r2SCAN meta-GGA predicts that hexagonal Ba$_{3}$BPO$_{3}$ (space group P6$_{3}$/mmc) (remark: doubtful: two programs disagree under PBEsol) has a κ$_{ph}$ ∥ c at 300 K of 1.565 W/(m·K) and an isotropic average of the lattice thermal conductivity tensor at 300 K in the absence of isotopic disorder of 1.750 W/(m·K).